Simulation summary

transition-state theory on r2SCAN+rVV10 gives the reaction N-H* + Ru(tmm)(CO)3 → N-Ru(CO)3(tmm·H)* (Ru(tmm)(CO)3 = tricarbonyl(trimethylenemethane)ruthenium) at a full inhibitor layer of 1,2,4-triazole (bound by triazole + NH2* → C2H2N3* + NH3; 3.4 per nm²), less one molecule per cell, on amorphous Si3N4, surface groups: 4.3 NH2/nm² + 4.3 NH/nm² (1.16 nm² periodic slab, gas held at 10 Pa) (remark: not checked against measurements; its edge-sharing tetrahedra may be unusually reactive; one patch of a glass that a learned potential made; the product can fall back, so it assumes a further step that takes 1 s; the slab has a lower form; with estimated vibrations) a log10 of the site-normalised net rate (s⁻¹) at 150 °C, parallel reactions not considered of -17.4, a log10 of the site-normalised net rate (s⁻¹) at 250 °C, parallel reactions not considered of -16.6 and a log10 of the site-normalised net rate (s⁻¹) at 350 °C, parallel reactions not considered of -16.1.

transition-state theory on r2SCAN+rVV10 predicts that the reaction [C3H7O]* + Hf(NMe2)4 → NMe2* + [C3H7O]Hf(NMe2)3 (Hf(NMe2)4 = tetrakis(dimethylamido)hafnium) at a full inhibitor layer of isopropanol (bound by iPrOH → C3H7O* + ½ H2; 3.8 per nm²), less one molecule per cell, on bare Ru(0001) slab (1.57 nm² periodic slab, gas held at 10 Pa) (remark: not checked against measurements; from a constrained structure, not a true saddle; the top may be a constrained point on the way into the layer; with estimated vibrations) has a log10 of the site-normalised net rate (s⁻¹) at 150 °C, parallel reactions not considered of -0.8, a log10 of the site-normalised net rate (s⁻¹) at 250 °C, parallel reactions not considered of -1.9 and a log10 of the site-normalised net rate (s⁻¹) at 350 °C, parallel reactions not considered of -2.5.

transition-state theory on HSE06-D3(BJ)//r2SCAN+rVV10 predicts that the reaction O-H* + Ru(dmbd)(CO)3 → O-Ru(CO)3(dmbd·H)* (Ru(dmbd)(CO)3 = tricarbonyl(2,3-dimethylbutadiene)ruthenium) at a full inhibitor layer of acetic acid (bound by AcOH + OH* → C2H3O2* + H2O; 3.4 per nm²) on amorphous SiO2 surface with an OH density of 4.1 nm⁻² (1.45 nm² periodic slab, gas held at 10 Pa) (remark: not checked against measurements; one patch of a glass that a learned potential made; the slab has a lower form; with estimated vibrations) has a log10 of the site-normalised net rate (s⁻¹) at 150 °C, parallel reactions not considered of -26.5, a log10 of the site-normalised net rate (s⁻¹) at 250 °C, parallel reactions not considered of -21.5 and a log10 of the site-normalised net rate (s⁻¹) at 350 °C, parallel reactions not considered of -18.1.

transition-state theory on rev-vdW-DF2//r2SCAN+rVV10 predicts that the reaction Mo(CO)6 → Mo(CO)5* + CO* at a full inhibitor layer of butylphosphonic acid (bound by BuPO3H2 → PC4H10O3* + ½ H2; 5.4 per nm²), less one molecule per cell, on bare W(110) (1.48 nm² cell, gas at 10 Pa) (remark: not checked against measurements; a higher saddle may lie on the way; from a constrained structure, not a true saddle; other bonds change too; the inhibitors move aside, over an unknown barrier; the reference layer relaxed to a lower form; with estimated vibrations) has a log10 of the site-normalised net rate (s⁻¹) at 150 °C, parallel reactions not considered of -31.3, a log10 of the site-normalised net rate (s⁻¹) at 250 °C, parallel reactions not considered of -25.9 and a log10 of the site-normalised net rate (s⁻¹) at 350 °C, parallel reactions not considered of -22.1.